DFT results

formula	symmetry	method	formation energy per atom [eV per atom]	experimental value
ScMg5Pd6	#10	r²SCAN	-0.76	-
K3YF6	#14	r²SCAN	-3.58	-
Cs2Hg(NO3)2	#12	r²SCAN	-0.93	-
Ag3SbTe3	#148	r²SCAN+rVV10	-0.06	-
Mg3Au2Ga	#71	r²SCAN	-0.43	-
PbCl2-type SrF2	-	r²SCAN	-4.21	SrF2 (Fm-3m): formation enthalpy -1213 kJ/mol
TlLa2FeO6	#14	r²SCAN+U	-2.55	-
ScInSnBr6	#149	r²SCAN+rVV10	-1.27	-
Sr2PbV2O8	#160	r²SCAN	-2.77	-
ScZrCoNi	#216	r²SCAN	-0.34	-
Ag4Te2SeS5	#38	r²SCAN+rVV10	0.00	-
K2GdF5	#62	r²SCAN	-3.72	-
V4MoIr5	P4/mmm	r²SCAN	-0.51	-
Ba2SmUO6	#87	r²SCAN+U	-3.55	-
Y6Ni2N	#14	r²SCAN	-0.59	-
Y3Ni2Al9	Immm	r²SCAN	-0.55	-
C14H20CuN10O8	#2	r²SCAN+rVV10	-0.18	-
C12H13NO2	#4	r²SCAN+rVV10	-0.14	-
Ni2Te3	#167	r²SCAN	-0.17	-
Zr4TiTe8	#12	r²SCAN+rVV10	-1.05	-
Rb2Se2S	Cmc21	r²SCAN+rVV10	-0.94	-
Ag5ZnSb	#123	r²SCAN	0.09	-
K2NaDyF6	#87	r²SCAN	-3.59	-
YRh5In4	#123	r²SCAN	-0.58	-
Ca3NiPt8	#166	r²SCAN	-0.76	-
Hf4GaGeC2	#187	r²SCAN	-0.87	-
Ca2Sn2AsP	#99	r²SCAN+rVV10	-0.88	-
GaCrMoO6	#102	r²SCAN+U	-2.08	-
ordered VTe0.5Se1.5	#187	r²SCAN+rVV10	-0.72	-
Ca6Au5P	#71	r²SCAN	-0.90	-
Mo5RhIr4	#123	r²SCAN	-0.29	-
Y3MgNi	#11	r²SCAN	-0.14	-